In3Ga3N4As2 in Cm was studied in DFT (PBEsol), where its lattice parameter a equals 13.45 angstrom, its lattice constant b equals 3.538 angstrom, its length of lattice vector c equals 8.765 angstrom, its theoretical density equals 6.279 g/cm3, its mean NN distance equals 2.099 angstrom and its angle β between the conventional lattice vectors a and c equals 105.6 degrees.
Within DFT-LDA, PtTe2 in P-3m1 is found to have a wavenumber of the lowest-lying optical phonon at the Brillouin zone centre (negative if imaginary) of 103.8 cm^-1.
ScNbP2Br2 in Pm was studied in PBE+D3(BJ), where its lattice parameter a equals 5.745 angstrom, its lattice constant b equals 3.605 angstrom, its length of lattice vector c equals 6.581 angstrom, its theoretical density equals 4.383 g/cm3, its mean NN distance equals 2.512 angstrom and its angle β between the conventional lattice vectors a and c equals 91.56 degrees.
Cd2Al3GaS8 in C2 ((010) in-plane biaxial strain of +4.5%, no out-of-plane cell relaxation) was studied in r2SCAN meta-GGA, where its me* equals 0.25 m_0.
Within AM05, PbZn4S5 in R3m is found to have a theoretical smallest valence-to-conduction band gap at the same k-point of 1.164 eV.
NaCoS2O8 in Pnnm was studied in PBE+U, where its volume per atom equals 13.2 Å³ per atom.
KScPb2O6 in Amm2 (lattice parameters set to KScTi2O6 values) was studied in DFT-LDA (remark: doubtful), where its hole effective mass mh* harmonically averaged over directions equals 1.435 m_0.
Within DFT (PBEsol), orthorhombic perovskite RbNbO3 ((001) biaxial strain, ε = -4.5%) (remark: without LO-TO splitting) is found to have an ω_max(Γ) of 665 cm^-1.